Simulation summary

| Compound | System | Functional | Remark | Mean length of the stretching bonds [Å] | Cartesian force constant between the bond's two atoms (along the bond) [eV/Å²] | Share of the named motion in the band [%] |
|---|---|---|---|---|---|---|
| amorphous SiO2 slab bearing 4.1 OH per square nanometer of surface | band of the Si-O stretch of OH bonded to Si (mixed with the bend of OH bonded to Si; motion of the slab's own bonds; the highest in wavenumber of 3 such; one mode per cell) at the reacting site before the step O-H* + O-SiMe2(NMe2)* → (O)2SiMe2* + HNMe2 (earlier: SiMe2(NMe2)2 binds at O-H and loses NMe2 as HNMe2), cell area 1.5 nm² | r2SCAN+rVV10 | one small patch, and a learned potential made the glass | 1.601 | 30.9 | 42 |